PBEsol gives ordered Zr0.5Ti0.5Si0.75Ge0.25 in Pm, No. 6 a cell parameter a of 5.167 angstrom, a unit cell dimension b of 3.724 angstrom, a cell parameter along the c axis of 6.731 angstrom, a ρ_calc of 5.578 g/cm3, an average nearest-neighbor distance of 2.548 angstrom and an angle between the a and c axes of the conventional cell of 90.09 deg. PBE+D3(BJ) gives MoS4Ta in P-6m2, No. 187 (biaxial ε∥ = +2.4%, (0001) plane) an out-of-plane strain ε⊥ for the (0001) orientation of -0.561 %.